Computed values

Crystal  Space group  Method  Spectral reflectance R(λ) at 450 nm [%]  Spectral reflectance R(λ) at 550 nm [%]  Spectral reflectance R(λ) at 633 nm [%]  Spectral reflectance R(λ) at 650 nm [%]
thallium vanadium fluoride TlVF2  #166  r²SCAN+U+rVV10  62  60  59  59
Ba-Sn-Bi compound BaSnBi  #71  r²SCAN+rVV10  44  40  40  40
Ca-Y-Ag compound CaY3Ag2  #26  r²SCAN  46  51  54  54
CSbV2  #194  r²SCAN  47  53  57  57